Calculated properties

Q: What does PBEsol+DMFT give for Zr4RuCu [Cmmm] (-0.5% biaxial strain in the (100) plane)?
A: The highest long-lived on-site d-electron moment in the paramagnetic (PM) phase is 0.065 Bohr magnetons, the maximum instantaneous local moment of a d shell is 1.476 Bohr magnetons and the mass enhancement m*/m is 1.027.

Task: estimate the PBEsol+DMFT result for CoNi<sub>2</sub> [I4/mmm] (under biaxial strain of +0.5% in the (001) plane).
Answer: highest long-lived on-site d-electron moment in the paramagnetic (PM) phase 1.115 Bohr magnetons, maximum instantaneous local moment of a d shell 1.700 Bohr magnetons and mass enhancement m*/m 2.503

Task: estimate the PBEsol+DMFT result for MnZnSe<sub>2</sub> [R-3m] (remark: not the ground state).
Answer: highest long-lived on-site d-electron moment in the paramagnetic (PM) phase 4.751 Bohr magnetons and maximum instantaneous local moment of a d shell 4.777 Bohr magnetons

Task: estimate the PBEsol+DMFT result for Co<sub>3</sub>GeAl<sub>2</sub> [P4/mmm].
Answer: highest long-lived on-site d-electron moment in the paramagnetic (PM) phase 0.296 Bohr magnetons, maximum instantaneous local moment of a d shell 1.346 Bohr magnetons and mass enhancement m*/m 1.549

Q: What does PBEsol+DMFT give for Pd5Sn [R32]?
A: The highest long-lived on-site d-electron moment in the paramagnetic (PM) phase is 0.025 Bohr magnetons, the maximum instantaneous local moment of a d shell is 0.668 Bohr magnetons and the mass enhancement m*/m is 1.063.

Q: What does PBEsol+DMFT give for NaMoTl<sub>2</sub>F<sub>6</sub> [Fm-3m] (under biaxial strain of +1% in the (111) plane)?
A: The highest long-lived on-site d-electron moment in the paramagnetic (PM) phase is 2.859 Bohr magnetons and the maximum instantaneous local moment of a d shell is 2.956 Bohr magnetons.

Task: estimate the PBEsol+DMFT result for NbO [Pm-3m] (at p = 7.5 GPa).
Answer: highest long-lived on-site d-electron moment in the paramagnetic (PM) phase 0.112 Bohr magnetons, maximum instantaneous local moment of a d shell 1.579 Bohr magnetons and mass enhancement m*/m 1.124

Task: estimate the PBEsol+DMFT result for MoSe<sub>2</sub> [Pnnm].
Answer: highest long-lived on-site d-electron moment in the paramagnetic (PM) phase 0.222 Bohr magnetons, maximum instantaneous local moment of a d shell 1.794 Bohr magnetons and mass enhancement m*/m 1.196

Q: What does PBEsol+DMFT give for MoSiSb [I4mm]?
A: The highest long-lived on-site d-electron moment in the paramagnetic (PM) phase is 0.051 Bohr magnetons, the maximum instantaneous local moment of a d shell is 1.734 Bohr magnetons and the mass enhancement m*/m is 1.078.

Task: estimate the PBEsol+DMFT result for TiPt<sub>5</sub>P [P4/mmm] (+2.25% [110]/[001] shear strain).
Answer: highest long-lived on-site d-electron moment in the paramagnetic (PM) phase 0.212 Bohr magnetons, maximum instantaneous local moment of a d shell 1.562 Bohr magnetons and mass enhancement m*/m 1.108

Q: What does PBEsol+DMFT give for LiRh<sub>2</sub>In [Fm-3m]?
A: The highest long-lived on-site d-electron moment in the paramagnetic (PM) phase is 0.085 Bohr magnetons, the maximum instantaneous local moment of a d shell is 1.139 Bohr magnetons and the mass enhancement m*/m is 1.193.

Task: estimate the PBEsol+DMFT result for MoP<sub>2</sub> [C2/m].
Answer: highest long-lived on-site d-electron moment in the paramagnetic (PM) phase 0.065 Bohr magnetons, maximum instantaneous local moment of a d shell 1.712 Bohr magnetons and mass enhancement m*/m 1.061

Q: What does PBEsol+DMFT give for TiSi5C6 [P3m1]?
A: The highest long-lived on-site d-electron moment in the paramagnetic (PM) phase is 0.000 Bohr magnetons and the maximum instantaneous local moment of a d shell is 1.464 Bohr magnetons.

Q: What does PBEsol+DMFT give for L21 MnCo<sub>2</sub>Sn (-3% strain applied along the [110] axis)?
A: The highest long-lived on-site d-electron moment in the paramagnetic (PM) phase is 3.522 Bohr magnetons and the maximum instantaneous local moment of a d shell is 3.678 Bohr magnetons.

Q: What does PBEsol+DMFT give for TiNbV<sub>4</sub> [F-43m]?
A: The highest long-lived on-site d-electron moment in the paramagnetic (PM) phase is 0.303 Bohr magnetons, the maximum instantaneous local moment of a d shell is 1.914 Bohr magnetons and the mass enhancement m*/m is 1.252.

Q: What does PBEsol+DMFT give for ZrTaRu<sub>2</sub> [Fm-3m]?
A: The highest long-lived on-site d-electron moment in the paramagnetic (PM) phase is 0.140 Bohr magnetons, the maximum instantaneous local moment of a d shell is 1.492 Bohr magnetons and the mass enhancement m*/m is 1.128.